First-principles data

clean Cu(111) compared with amorphous Ta$_{2}$O$_{5}$ with an OH density of 4.7 nm⁻², initial uptake of HfCl4 after the inhibitor butylphosphonic acid (100 Pa; a full layer wherever it stays), precursor pressure at the surface 10 Pa by transition-state theory on rev-vdW-DF2//r2SCAN+rVV10 (no better than guessing on published processes) (remark: this method missed its lab check on sticking probabilities; first steps on ideal surfaces, not a film's selectivity; one patch of a glass that a learned potential made; the limits are for a further step that takes 1 s or no time; the slab has a lower form; this approach missed its lab check on selectivity; uptake on Cu(111) is rough; uptake on Ta2O5 may be too low) -> minimum log10 ratio of the uptake rate on Cu(111) to that on Ta$_{2}$O$_{5}$ at 150 °C -6.1, minimum log10 ratio of the uptake rate on Cu(111) to that on Ta$_{2}$O$_{5}$ at 250 °C -7.2, minimum log10 ratio of the uptake rate on Cu(111) to that on Ta$_{2}$O$_{5}$ at 350 °C -7.9, upper limit of log10 of the uptake rate on Cu(111) over that on Ta$_{2}$O$_{5}$ at 150 °C 0.4, upper limit of log10 of the uptake rate on Cu(111) over that on Ta$_{2}$O$_{5}$ at 250 °C 0.6, upper limit of log10 of the uptake rate on Cu(111) over that on Ta$_{2}$O$_{5}$ at 350 °C 0.7